Relaxed structures from a DFT study of the aqueous equilibrium [Sr(SO4)(H2O)7] ⇌ [Sr(SO4)(OH)(H2O)5]⁻ + H2O + H⁺; ligand, in any protonation state: sulfate

They can include metastable forms and fragments. Learned potentials proposed many of the starting structures.

A dissolved species (11 H, 10 O, 1 S and 1 Sr atoms, charge -1, singlet), relaxed in B3LYP-D4 in a continuum of water:
23
pbc="F F F"
Sr -0.44 -0.116 -0.064
O 2.025 -0.114 -0.567
S 3.105 0.809 -0.086
O 2.786 2.189 -0.562
O 4.414 0.375 -0.604
O 3.107 0.793 1.408
O -1.071 -0.56 -2.617
O 0.569 0.495 2.231
O 0.1 2.343 -0.622
O -2.566 -0.751 1.429
O -2.849 0.234 -0.925
O -0.014 -2.638 0.155
H 0.852 -3.07 0.092
H 1.092 2.425 -0.608
H -1.216 -1.452 -2.965
H -1.941 -0.277 -2.185
H 0.493 -0.084 3.004
H 1.545 0.602 2.062
H -0.236 3.095 -0.113
H -2.883 -1.661 1.527
H -2.955 -0.403 0.56
H -3.3 1.08 -1.056
H -0.615 -3.312 0.507

A dissolved species (9 H, 9 O, 1 S and 1 Sr atoms, charge -1, singlet), relaxed in B3LYP-D4 in a continuum of water:
20
pbc="F F F"
Sr 0.162 0.008 -0.059
O -1.239 -2.11 0.483
S -1.263 -1.938 1.975
O -0.118 -1.015 2.288
O -2.536 -1.27 2.364
O -1.111 -3.227 2.663
O 2.685 0.351 0.065
O 1.79 -1.37 -1.632
O -0.93 0.63 -2.284
O -2.065 1.031 0.883
O 1.189 2.441 0.243
H 3.288 0.099 0.778
H 2.409 -0.778 -1.095
H 1.947 -1.161 -2.564
H -1.739 1.153 -2.399
H -0.507 0.617 -3.156
H -2.782 1.313 0.295
H -2.447 0.313 1.444
H 1.273 3.079 -0.481
H 1.996 1.835 0.188

A dissolved species (7 H, 8 O, 1 S and 1 Sr atoms, charge -1, singlet), relaxed in B3LYP-D4 in a continuum of water:
17
pbc="F F F"
Sr 0.245 -0.08 -0.439
O -0.019 1.627 2.968
S 0.63 2.158 1.737
O 1.217 3.482 1.978
O -0.385 2.203 0.63
O 1.673 1.175 1.28
O 1.745 -0.597 -2.242
O 0.697 -2.632 -1.056
O -0.649 -0.854 1.885
O -1.981 0.148 -1.633
H 2.641 -0.47 -2.579
H 1.239 -2.086 -1.71
H 0.089 -3.171 -1.584
H -0.554 -0.055 2.46
H -1.548 -1.183 2.035
H -2.716 0.721 -1.365
H -2.324 -0.387 -2.366

A dissolved species (11 H, 10 O, 1 S and 1 Sr atoms, charge -1, singlet), relaxed in B3LYP-D4 in a continuum of water:
23
pbc="F F F"
Sr 0.144 0.093 0.73
O -1.238 -1.559 -0.635
S -1.624 -1.255 -2.05
O -0.399 -1.321 -2.896
O -2.645 -2.201 -2.524
O -2.162 0.149 -2.082
O 1.681 -0.939 -1.154
O 1.019 -1.959 2.255
O -0.104 1.798 -1.287
O -0.031 0.174 3.187
O -2.365 0.917 0.595
O 2.245 1.534 1.112
H 2.395 -0.421 -1.553
H 1.035 -1.105 -1.887
H 1.956 -2.057 2.48
H 0.649 -1.236 2.872
H -0.827 1.351 -1.787
H 0.628 1.889 -1.915
H -0.813 0.147 3.755
H -2.54 0.72 -0.354
H -2.595 1.851 0.712
H 2.925 1.745 0.453
H 2.666 1.685 1.972

A dissolved species with 12 outer waters (35 H, 22 O, 1 S and 1 Sr atoms, charge -1, singlet), relaxed in B3LYP-D4 in a continuum of water:
59
pbc="F F F"
Sr 0.11 0.115 -0.629
O -0.502 -2.25 -1.702
S -1.116 -1.759 -2.969
O -0.157 -1.961 -4.094
O -2.38 -2.479 -3.251
O -1.37 -0.299 -2.795
O 1.689 -0.206 -2.748
O 1.549 -1.525 0.914
O -0.736 2.572 -1.015
O 0.365 0.693 1.916
O -2.177 -0.511 0.366
O 2.34 1.627 -0.456
H 2.632 -0.48 -2.659
H 1.283 -0.835 -3.376
H 1.21 -2.428 1.145
H 1.161 -0.903 1.578
H -0.033 3.018 -1.543
H -0.763 3.046 -0.165
H 1.23 0.996 2.229
H -2.837 -1.031 -0.146
H -2.655 -0.209 1.174
H 3.069 1.039 -0.166
H 2.292 2.361 0.202
O -1.078 -0.328 3.769
H -0.445 0.091 3.072
H -0.715 -0.115 4.641
O -3.48 0.378 2.637
H -3.472 1.326 2.371
H -2.672 0.241 3.183
O -1.598 -2.906 3.065
H -1.388 -1.987 3.375
H -1.781 -3.41 3.872
O -4.009 -2.021 -1.094
H -4.742 -1.46 -1.388
H -3.494 -2.216 -1.916
O -0.607 3.082 1.878
H -0.628 3.405 2.792
H -0.28 2.107 1.933
O 4.319 -0.957 -2.35
H 4.931 -0.294 -2.704
H 4.322 -0.814 -1.373
O 3.987 -0.503 0.326
H 4.652 -0.594 1.024
H 3.187 -1.002 0.63
O 0.439 -3.916 1.564
H -0.299 -3.595 2.145
H 0.993 -4.464 2.139
O 1.503 3.332 -2.487
H 2.011 2.727 -1.901
H 1.877 4.211 -2.322
O -0.944 -3.506 -6.221
H -0.174 -3.517 -6.808
H -0.665 -2.95 -5.454
O -3.347 2.94 1.579
H -3.706 3.674 2.101
H -2.366 3.044 1.635
O 1.963 3.838 1.123
H 1.035 3.662 1.407
H 2.467 3.904 1.948

A dissolved species with 12 outer waters (33 H, 21 O, 1 S and 1 Sr atoms, charge -1, singlet), relaxed in B3LYP-D4 in a continuum of water:
56
pbc="F F F"
Sr 0.16 -0.074 -0.174
O -1.382 -2.099 0.555
S -1.097 -2.128 2.018
O 0.254 -1.469 2.176
O -2.098 -1.322 2.753
O -1.064 -3.51 2.53
O 2.353 0.761 0.758
O 1.201 0.353 -2.667
O -1.989 0.107 -1.682
O -1.377 1.124 1.561
O 0.238 2.587 -0.751
H 2.701 0.231 1.49
H 2.162 0.443 -2.449
H 0.964 1.133 -3.191
H -2.152 1.029 -1.976
H -2.043 -0.472 -2.483
H -2.159 1.636 1.247
H -1.751 0.407 2.117
H 0.689 2.979 0.041
H 0.857 2.735 -1.482
O 0.955 -5.262 1.721
H 1.648 -4.57 1.638
H 0.173 -4.73 1.985
O 0.651 -2.162 -3.578
H 1.132 -2.43 -4.375
H 0.902 -1.219 -3.416
O 0.513 2.774 3.91
H 0.961 2.951 3.043
H 1.023 3.275 4.563
O 2.533 -2.928 1.566
H 2.443 -2.758 0.605
H 1.768 -2.423 1.925
O -4.292 -0.227 -0.176
H -3.481 -0.207 -0.74
H -5.027 -0.321 -0.8
O 0.944 0.027 4.396
H 0.771 0.972 4.191
H 0.653 -0.474 3.602
O 3.584 0.175 -1.417
H 3.216 0.472 -0.506
H 4.483 0.523 -1.501
O -2.05 -1.683 -3.734
H -1.093 -1.925 -3.777
H -2.255 -1.312 -4.606
O 1.68 3.098 1.473
H 2.047 2.152 1.234
H 2.43 3.709 1.421
O -3.655 2.381 0.581
H -4.037 1.502 0.356
H -3.267 2.688 -0.268
O -2.258 2.88 -1.778
H -2.334 3.577 -2.446
H -1.343 2.944 -1.41
O 1.887 -2.024 -0.993
H 2.675 -1.502 -1.252
H 1.55 -2.397 -1.832

A dissolved species with 12 outer waters (37 H, 23 O, 1 S and 1 Sr atoms, charge -1, singlet), relaxed in B3LYP-D4 in a continuum of water:
62
pbc="F F F"
Sr -0.026 0.149 -0.204
O -1.851 1.974 -0.347
S -1.665 2.46 -1.744
O -0.371 1.874 -2.227
O -2.776 2.001 -2.6
O -1.567 3.945 -1.742
O 0.836 -1.846 -1.658
O 2.068 -0.679 1.254
O 1.77 2.024 -0.02
O -1.135 -1.395 1.497
O 0.077 -3.47 0.4
O -2.195 -0.71 -1.611
O -0.531 0.964 2.443
H 1.77 -1.874 -1.988
H 0.742 -2.568 -0.989
H 2.06 -1.569 1.693
H 2.211 -0.052 1.98
H 1.383 2.934 0.019
H 2.436 1.995 0.682
H -2.062 -1.606 1.294
H -0.4 -2.702 0.855
H 0.799 -3.697 1.015
H -2.005 -1.431 -2.257
H -2.585 0.028 -2.118
H 0.205 0.845 3.062
H -0.904 0.042 2.288
O 1.938 -3.101 2.5
H 1.16 -2.933 3.099
H 2.665 -3.393 3.069
O -1.061 3.673 2.308
H -0.962 2.693 2.372
H -0.885 4.013 3.198
O 3.393 -1.751 -2.565
H 3.808 -1.299 -1.786
H 3.828 -2.616 -2.618
O 4.285 -0.42 -0.364
H 3.521 -0.529 0.254
H 5.036 -0.834 0.086
O 0.157 0.066 -4.232
H 0.383 -0.711 -3.699
H -0.101 0.741 -3.564
O 1.651 6.922 0.279
H 2.596 6.747 0.396
H 1.237 6.027 0.224
O 0.476 4.434 0.134
H -0.031 4.234 0.957
H -0.196 4.369 -0.583
O -2.107 -4.492 -0.83
H -2.249 -5.45 -0.795
H -1.275 -4.318 -0.323
O -1.378 -2.912 -3.042
H -0.494 -2.631 -2.718
H -1.676 -3.566 -2.372
O -0.341 -2.436 3.77
H -0.905 -3.192 3.989
H -0.725 -2.051 2.913
O -3.712 -2.325 0.102
H -3.291 -1.667 -0.494
H -3.266 -3.161 -0.147
O -2.892 5.006 0.558
H -2.354 4.544 1.232
H -2.514 4.684 -0.286
